[optB88-vdW] Ca2RhIn3 (space group R-3m), neutral calcium-on-rhodium antisite (Ca_Rh), 24-atom cell: near-Fermi-level density of states (DOS, window half-width ≈ 0.4 eV) = 0.529 states/eV per atom
[r2SCAN meta-GGA] TiS (space group P-6m2), O substituting for S, 1 in 18: near-Fermi-level density of states (DOS, window half-width ≈ 0.4 eV) = 0.266 states/eV per atom
[r²SCAN-L] Co4Pt5Cu (space group P4/mmm): near-Fermi-level density of states (DOS, window half-width ≈ 0.4 eV) = 0.925 states/eV per atom, spin polarization near the Fermi level = -55.12 %, largest atomic spin magnetic moment = 1.977 μ_B
[DFT-LDA] Ta5Nb3C2N2 (space group P3m1), neutral vacancy on the niobium sublattice (V_Nb) (site 2 of 3), 48-atom cell: near-Fermi-level density of states (DOS, window half-width ≈ 0.4 eV) = 0.417 states/eV per atom
[DFT (PBEsol)] Ca4Pt3Ag (space group R-3m): near-Fermi-level density of states (DOS, window half-width ≈ 0.4 eV) = 0.323 states/eV per atom
[r2SCAN meta-GGA] BaSr (space group P6_3/mmc), neutral nitrogen in an interstitial position (N_i), 36-atom cell: near-Fermi-level density of states (DOS, window half-width ≈ 0.4 eV) = 1.409 states/eV per atom
[r2SCAN meta-GGA] Ti6AlInO2 (space group Amm2): near-Fermi-level density of states (DOS, window half-width ≈ 0.4 eV) = 0.598 states/eV per atom, ΔE_mix vs. Cmcm Ti3InO and Cmcm Ti3AlO = 3.906 meV per atom
[DFT (PBEsol)] Mg3HfAu4 (space group P4/mmm): near-Fermi-level density of states (DOS, window half-width ≈ 0.4 eV) = 0.456 states/eV per atom
[r²SCAN+D3(BJ)] Ba4Zn3Ge (space group Pmm2), Sn substituting for Ge, 1 in 4: near-Fermi-level density of states (DOS, window half-width ≈ 0.4 eV) = 0.861 states/eV per atom
[DFT (PBEsol)] TaIr (space group Pmma), V substituting for Ir (site 2 of 2), 8.33% V: near-Fermi-level density of states (DOS, window half-width ≈ 0.4 eV) = 0.763 states/eV per atom
[HSEsol] Nb3WMn8 (space group P3m1): near-Fermi-level density of states (DOS, window half-width ≈ 0.4 eV) = 0.886 states/eV per atom
[HISS] Ta5W2 (space group R-3m): near-Fermi-level density of states (DOS, window half-width ≈ 0.4 eV) = 0.691 states/eV per atom
[HSE12s] Rb2TcF6 (space group P-3m1), neutral vacancy on the rubidium sublattice (V_Rb), 27-atom cell (remark: doubtful: the average over energy may be far from the value at the Fermi level itself, and can even change the other way): near-Fermi-level density of states (DOS, window half-width ≈ 0.4 eV) = 0.331 states/eV per atom
[LAK] LaRh2P2 (space group P3_221): near-Fermi-level density of states (DOS, window half-width ≈ 0.4 eV) = 0.542 states/eV per atom
[r²SCAN+SOC] Zr7C3N4 (space group Cm): near-Fermi-level density of states (DOS, window half-width ≈ 0.4 eV) = 0.228 states/eV per atom
[DFT-LDA] Zr2Ti3RuN6 (space group C2/m): near-Fermi-level density of states (DOS, window half-width ≈ 0.4 eV) = 0.590 states/eV per atom